Co1 Ni1 Si4 (P4/mmm), (101) surface, film thickness 6.2 Å / PW91 (remark: doubtful) / mean density of states in a window of roughly ±0.2 eV centred on E_F: 0.232 states/eV per atom
Te, thin film exposing the (001) face, thickness ≈ 10 Å, S substituted for the outermost Te / PBE+SOC (remark: doubtful) / mean density of states in a window of roughly ±0.2 eV centred on E_F: 1.023 states/eV per atom
Ge2 Ir1 Ni1 Pd2 (P4̄m2), (001) surface, film thickness 19.3 Å / DFT-LDA / mean density of states in a window of roughly ±0.2 eV centred on E_F: 0.480 states/eV per atom
Au1 Pd1, thin film exposing the (110) face, thickness ≈ 10 Å, indexed as {100} in the underlying cubic cell, Pt substituted for the outermost Au / GGA-PBE / mean density of states in a window of roughly ±0.2 eV centred on E_F: 1.435 states/eV per atom
Hf1 N2 V1 (P6̄m2), (112̄0) surface, film thickness 7.4 Å / GGA-PBE / mean density of states in a window of roughly ±0.2 eV centred on E_F: 0.679 states/eV per atom
Cd1 Pb1 (R3̄m), (112̄0) surface, film thickness 6.8 Å / DFT-LDA / mean density of states in a window of roughly ±0.2 eV centred on E_F: 0.446 states/eV per atom
Ge2 Na6 Zn1 (C2/m), (010) surface, film thickness 10.4 Å / r2SCAN+D3(BJ) / mean density of states in a window of roughly ±0.2 eV centred on E_F: 0.198 states/eV per atom
Nb1 S2 Se2 W1 (Cm), 2D sheet, 1 layer thick / PBE+D3(BJ) / mean density of states in a window of roughly ±0.2 eV centred on E_F: 0.636 states/eV per atom
Mg5In (P-62m), (10-10) surface, 4.8 Å film / GGA-PBEsol (remark: doubtful) / mean density of states in a window of roughly ±0.2 eV centred on E_F: 0.662 states/eV per atom
Co (Fm-3m), (111) surface, 12.0 Å film / DFT-LDA / mean density of states in a window of roughly ±0.2 eV centred on E_F: 0.928 states/eV per atom / spin polarization P close to the Fermi level: -68.43 % / max. atomic spin moment m_s: 1.724 Bohr magnetons
Ga3 Pt2, thin film exposing the (0001) face, approximately 10 Å thick / WC / mean density of states in a window of roughly ±0.2 eV centred on E_F: 0.192 states/eV per atom
Mo2 Se1 Te3 (Pm), 2D sheet, 2 monolayers / PBE+D3(BJ) / mean density of states in a window of roughly ±0.2 eV centred on E_F: 0.333 states/eV per atom
Sn4Ge3 (C2/m), (110) surface, 8.0 Å film / DFT-LDA / mean density of states in a window of roughly ±0.2 eV centred on E_F: 0.427 states/eV per atom
WC-type MoN, (112̄0) surface, film thickness 5.7 Å / GGA-PBE / mean density of states in a window of roughly ±0.2 eV centred on E_F: 0.475 states/eV per atom
Mo2Re (Fmmm), (100) surface, 7.8 Å film / DFT-LDA / mean density of states in a window of roughly ±0.2 eV centred on E_F: 1.163 states/eV per atom
N3 Ti2 Zr1 (Immm), (010) surface, film thickness 6.5 Å / GGA-PBEsol / mean density of states in a window of roughly ±0.2 eV centred on E_F: 0.408 states/eV per atom
Al4 C2 Si1 (R3̄m) / vdW-DF-cx / mean density of states in a window of roughly ±0.2 eV centred on E_F: 0.237 states/eV per atom
Re1 Si4 V1, thin film exposing the (100) face, film thickness ca. 8 Å, Miller indices {001} in the underlying tetragonal lattice, Ga substitution at the outermost Si positions / GGA-PBE / mean density of states in a window of roughly ±0.2 eV centred on E_F: 0.761 states/eV per atom
Al2 In1 P3 (P3m1), 2D sheet, 2 monolayers / DFT-LDA / mean density of states in a window of roughly ±0.2 eV centred on E_F: 0.473 states/eV per atom
WAl12 (Im-3), (001) surface, 11.3 Å film / GGA-PBE / mean density of states in a window of roughly ±0.2 eV centred on E_F: 0.392 states/eV per atom
N1 Zr1 (P6₃/mmc) / WC / mean density of states in a window of roughly ±0.2 eV centred on E_F: 0.370 states/eV per atom / mean carrier speed at the Fermi energy: 4.643 10⁵ m/s
AgCuSn (I4/mmm) / GGA-PBEsol / mean density of states in a window of roughly ±0.2 eV centred on E_F: 0.322 states/eV per atom / G_H: 19.59 GPa / Hill Young's modulus E_H: 54.75 GPa / elastic stiffness constant C11: 121.8 GPa / elastic stiffness constant C12: 53.68 GPa / elastic stiffness constant C13: 77.70 GPa
ZrGeSb (P4/nmm) / GGA-PBEsol / mean density of states in a window of roughly ±0.2 eV centred on E_F: 0.344 states/eV per atom
Ag2 Mg1 (Immm), (001) surface, film thickness 8.8 Å / r2SCAN meta-GGA / mean density of states in a window of roughly ±0.2 eV centred on E_F: 0.280 states/eV per atom
Nb1 Ru2 Ti1 (P4/mmm), (110) surface, film thickness 6.5 Å / GGA-PBE (remark: doubtful) / mean density of states in a window of roughly ±0.2 eV centred on E_F: 0.771 states/eV per atom
Ag1 Al1 (R3̄m), (112̄0) surface, film thickness 5.8 Å / PBE+D3(BJ) / mean density of states in a window of roughly ±0.2 eV centred on E_F: 0.309 states/eV per atom
Mo1 W1 (Cmmm), (100) surface, film thickness 7.9 Å / vdW-DF-cx / mean density of states in a window of roughly ±0.2 eV centred on E_F: 1.309 states/eV per atom
Ga3 Li1 (Pm3̄m), (111) surface, film thickness 7.0 Å / vdW-DF-cx (remark: doubtful) / mean density of states in a window of roughly ±0.2 eV centred on E_F: 0.361 states/eV per atom
Cu1 Pt1 (P4mm), (110) surface, film thickness 7.7 Å / DFT-LDA / mean density of states in a window of roughly ±0.2 eV centred on E_F: 0.771 states/eV per atom
NbMoN2 (P63/mmc), (11-20) surface, 5.8 Å film / GGA-PBE / mean density of states in a window of roughly ±0.2 eV centred on E_F: 0.922 states/eV per atom
AuTl2 (I4/mcm), (101) surface, 4.5 Å film / GGA-PBE (remark: doubtful) / mean density of states in a window of roughly ±0.2 eV centred on E_F: 0.502 states/eV per atom
beta-tin-type InSb (I4̄m2), (100) surface, film thickness 8.7 Å / GGA-PBEsol / mean density of states in a window of roughly ±0.2 eV centred on E_F: 0.511 states/eV per atom